Co on a Si site at the Σ5 (310)[001] symmetric tilt grain boundary of CaF2-type NiSi2, replacing the least crowded silicon atom, one solute atom for every 0.92 nm² | r2SCAN (remark: not checked against measurements) | segregation energy relative to a substitutional site in bulk NiSi2 (negative = favorable segregation) -0.03 eV
substitution of Si by Cl at the coincidence interface formed by the Si-terminated (111) surface of NiSi2 and the Ta-terminated (0001) surface of WC-type TaN, solute on an Si site, 0.6 Å from the interface, 0.88 nm²/solute, 7:12 matched surface cells, rotated 10.9°, TaN strained by -1%/-1% | r2SCAN (remark: not checked against measurements; an idealized interface, with no sites tried inside the TaN) | segregation energy relative to a substitutional site in bulk NiSi2 (negative = favorable segregation) -1.11 eV